Computed values

When HfSrBaS4 (space group Cmmm) is calculated with HSE06, the formation energy is -2.07 eV/atom.